First-principles data

## a free-standing (10-11) film of 6 cation layers cut from hexagonal (P-3m1) La2O3, indexed on a 3.9 × 3.9 × 6.1 Å cell, 2×1 cell, with 3 HF taken up on each face per 55 Å² cell
r2SCAN on r2SCAN+rVV10 geometries results
remark: not checked against measurements
specific surface energy (mean of both faces, relative to the crystal and free HF at 0 K): -1.08 J m⁻²
energy relative to bulk hexagonal (P-3m1) phase and free HF at 0 K: -306.5 meV per cation
ΔE_ads per HF vs. the bare slab (exothermic if negative): -2.703 eV